monoclinic BaHfP2O8 (#12), under uniaxial strain of +0.75% in the [001] direction; DD-PBE0+SOC; theoretical band gap: 8.7 eV
hexagonal ScCo3B2 (#191); TM; theoretical band gap: 0.0 eV
Bi2Se3 (C2/m); DD-r²SCANH; theoretical band gap: 0.9 eV; vs experimental value: Bi2Se3 (R-3m): band gap = 0.3 eV (298 K)
monoclinic Zr3S3Se2Te (#8), (001) plane strained biaxially by +1.5%; vdW-DF-cx; theoretical band gap: 0.1 eV
B2 CoAl (#221), sheared by +1.2% between the [110] and [001] axes; r2SCAN; theoretical band gap: 0.0 eV; vs experimental value: unstrained CoAl (Pm-3m): band gap = 0 eV (metallic, no gap)
orthorhombic InAlB2P4 (#25), 5 GPa; r²SCANh; theoretical band gap: 1.0 eV
monoclinic BePbS2 (#12); HSE06; theoretical band gap: 0.8 eV
orthorhombic BaCu (#63); optB88-vdW; theoretical band gap: 0.0 eV
trigonal Ga3AlAs2Sb2 (#156); optPBE-vdW; theoretical band gap: 0.0 eV
monoclinic HgPb2I4 (#12); rSCAN; theoretical band gap: 2.3 eV
rhombohedral Pb2Hg2Zn3Te7 (#160); HSE06; theoretical band gap: 1.2 eV
alpha-KrF2; HISS; theoretical band gap: 6.4 eV